DFT results

HfAl<sub>2</sub>Ta<sub>6</sub>C<sub>6</sub> in Immm, #71 was studied in r2SCAN, where its D(E) averaged from about 0.4 eV below to about 0.4 eV above E<sub>F</sub> equals 0.360 states/eV per atom.